First-principles data

amorphous SiO₂ with 4.1 OH/nm², tetrakis(dimethylamido)hafnium adsorbed on a full inhibitor layer of acetic acid (bound by AcOH + OH* → C2H3O2* + H2O; 3.4 per nm²), cell footprint 1.45 nm², gas pressure set to 10 Pa
functional: transition-state theory on ωB97M-V//r2SCAN+rVV10
remark: not checked against measurements; one patch of a glass that a learned potential made; the slab has a lower form; with estimated vibrations
lg θeq for molecular adsorption at 250 °C, with no reactions considered: -7.9

V_O in amorphous In-Zn-O (In:Zn = 1:1 at. ratio), sample #6, 162 atoms
functional: r²SCAN
remark: a learned potential made the glass; not checked against measurements
percolation threshold energy for long-range hopping above the most stable site, charge state +2: 1.16 eV

amorphous HfO₂ with 1.7 Br per nm² put in place of OH, relative to a starting surface with 6.7 OH per nm², A = 1.20 nm² per surface cell
functional: RPBE//r2SCAN+rVV10
remark: a rebuilt layer, which a real surface needn't reach; one patch of a glass that a learned potential made
ΔE_vac vs. the unmodified surface (referenced to the potential deep in the slab): 0.99 eV

pristine Rh(111), reacted BCl3 (split into BCl2 (on Rh) and Cl (on Rh)), coverage 1.01 × 10¹⁴ cm⁻²
functional: r2SCAN on r2SCAN+rVV10 geometries
remark: other products may be lower
work function of the adsorbate-covered surface: 5.11 eV

pristine Mo(110), surface Mo atom (bonded to H and 10 Mo; level with the adsorbate-free surface's top heavy atom; one of 4 alike) beside reacted C2H4 (split into C2H2 (on Mo) and 2 × H (on Mo)), coverage 0.89 × 10¹⁴ cm⁻²
functional: r2SCAN+rVV10
remark: other products may be lower
bonded Mo–H distance: 2.06 Å
min. Mo-Mo bond distance: 2.63 Å
Mo-Mo bond length (max): 3.18 Å

bare Ru(0001), reaction Ru(chd)(CO)3 → C9H7O3Ru* + H* (by C-H scission; Ru(chd)(CO)3 = tricarbonyl(1,3-cyclohexadiene)ruthenium) at a full inhibitor layer of acetic acid (bound by AcOH → C2H3O2* + ½ H2; 7.6 per nm²), less one molecule per cell,, 1.57 nm² cell, gas at 10 Pa
functional: transition-state theory on optB88-vdW//r2SCAN+rVV10
remark: not checked against measurements; a product has no bond to the surface, and might desorb; assumes that the H is carried off; with estimated vibrations
log10 of the net turnover frequency in s⁻¹ at 150 °C, neglecting competing reactions: -18.1
log10 of the net turnover frequency in s⁻¹ at 250 °C, neglecting competing reactions: -15.4
log10 of the net turnover frequency in s⁻¹ at 350 °C, neglecting competing reactions: -13.5

underdense amorphous InGaZnO₄ of density 5.24 g/cm³, O atom (bonded to 1 In, 1 Ga and 1 Zn; 1.92 Å from the defect) at interstitial H (charge -1; as a hydroxyl; nearest metals Ga at 2.4 Å, Zn at 2.5 Å, Zn at 2.5 Å, In at 2.6 Å and In at 3.1 Å)
functional: r²SCAN
remark: such values missed their lab check; a learned potential made the glass; metals trap two of the electrons, and in HSE06 such forms are almost never as stable as charge +1; includes a lasting rearrangement of the glass
¹⁷O QCC (C_Q): 4.15 MHz
quadrupolar asymmetry: 0.75

MgO (Fm3̄m), P incorporated on the O sublattice, charge +1, spin 1, about D3d symmetry, nucleus: P with 6 Mg at 2.35 Å, part of the defect and with the most spin
functional: HSE06
Voronoi spin population of the atom: 1.168 electrons
s contribution to the site's PAW-sphere spin magnetisation: 0.013 electrons
p-orbital spin population in the atom's PAW sphere: 0.783 electrons
atomic d spin population ρd (PAW sphere): 0.002 electrons

(Ca, Hf)-codoped w-GaN with Ca on 8.33% and Hf on 8.33% of cation sites, zero stress, one Ga₄₀Ca₄Hf₄N₄₈ special quasirandom structure (SQS)
functional: r2SCAN+rVV10
remark: not checked against measurements
static k value perpendicular to the c-axis at fixed strain: 10.30
static dielectric constant parallel to c at constant strain, ε∥^S: 12.24

one Mo atom on free-standing pristine monolayer 1T-TiS2
functional: rev-vdW-DF2 on r2SCAN+rVV10 geometries
remark: the same calculation in r2SCAN+rVV10 missed its lab check
binding energy at the most stable site, relative to the free atom (positive = bound): 5.57 eV
saddle-point energy for permeation relative to the free atom: -3.91 eV

intermediate in the aqueous cleavage of the Si-H bond of Si(SiH3)2F-H (a cluster model of silicon) by water, 3 further explicit waters, in pure water, associative path; at this point: adduct
functional: ωB97M-V/SMD//B3LYP-D4
WBI of the Si–H bond to the leaving group: 0.90
q_IAO(central Si): 0.77 e
charge of the departing H atom in the intrinsic atomic orbital basis: -0.18 e
Wiberg bond order (WBO) of the new silicon–oxygen bond: 0.42

H-covered Si(001)-2×1, band of the symmetric B-H stretch of BH2 bonded to Ge and Si (one mode per cell) at the reacting site after the step BH3(g) + H* → BH2* + H2(g) (at a surface Ge atom next to Si), 2.4 nm² cell
functional: rev-vdW-DF2
remark: the product may have lower forms
harmonic wavenumber: 2485 cm-1